Computed values

Calculations on antipolar orthorhombic (Pbca) Hf0.5Zr0.5O2 with Ba on 3.12% of the cation sites and compensating vacancies on 1.56% of the O sites (clamped to the polar phase's (111) plane at -2% biaxial strain, in its own lowest orientation, one quasi-random Zr16Hf15BaO63 cell) with r²SCAN+rVV10 yield a V per cation of 32.99 Å3 and a mean of the two in-plane normal stresses (positive in tension) of -6.6 GPa.